Sc₄As₃S (R3̄m) | DFT (r2SCAN) | density: 4.57 g/cm³ | energy above competing phases: 12 meV/atom | cohesive energy: 5.20 eV/atom | states at Fermi level: 0.24 per eV per atom
YPtAs (P6₃/mmc) | DFT (r2SCAN) | density: 9.84 g/cm³ | energy above competing phases: -28 meV/atom | cohesive energy: 5.60 eV/atom | states at Fermi level: 0.23 per eV per atom
perovskite ScCrO₃ | DFT (r2SCAN) | density: 4.85 g/cm³ | energy above competing phases: 22 meV/atom | cohesive energy: 6.34 eV/atom
AlB2 (P6/mmm) | DFT (r2SCAN) | density: 3.18 g/cm³ | energy above competing phases: 18 meV/atom | cohesive energy: 5.37 eV/atom | states at Fermi level: 0.12 per eV per atom [experiment: density = 3.19 g/cm³ (298 K)]
DyCu₃S₃ (R3̄) | DFT (r2SCAN) | density: 6.13 g/cm³ | energy above competing phases: -4 meV/atom [experiment: DyCu3S3 (trigonal, P-3): density = 5.94 g/cm³ (pycnometric)]
BaTeO₃ (P2₁/m) | DFT (r2SCAN) | density: 5.54 g/cm³ | energy above competing phases: -27 meV/atom | cohesive energy: 4.66 eV/atom
CaPb₃Te₄ (R3̄m) | DFT (r2SCAN) | density: 7.06 g/cm³ | energy above competing phases: 14 meV/atom | cohesive energy: 3.30 eV/atom
AgCuZnSiTe₄ (I4̄) | r2SCAN+rVV10 | density: 5.79 g/cm³ | energy above competing phases: 28 meV/atom | cohesive energy: 3.14 eV/atom